Computed values

Calculations on tetragonal intermetallic WMo2Ni2 (I4mm) (under uniaxial strain of -2.4% in the [001] direction) with r²SCAN yield a calculated band gap E_g of 0.00 eV.
Calculations on Bi2RuAlO6 (R-3m) with r²SCAN yield a density of 8.864 g/cm^3, a mean nearest-neighbor separation of 1.999 angstrom, a cell parameter a of 5.406 angstrom, a unit cell dimension c of 14.26 angstrom and an average Al-site bond length (6 nearest neighbors) of 1.900 angstrom.
Calculations on cubic intermetallic CoAg7 (Fm-3m) (lattice parameters set to CoPd7 values) with HSE06 yield a calculated band gap E_g of 0.00 eV.
With PET-MAD-S 1.6 (machine-learned potential), we obtain for tetragonal intermetallic Nb3Au2 (I4/mmm) a C44 of 45.92 GPa, a ν (Hill average) of 0.365, a speed of sound (longitudinal, polycrystalline) of 4.043 km/s, a polycrystalline shear wave velocity of 1.865 km/s and an elastic-constant Debye temperature T_D of 239.6 K.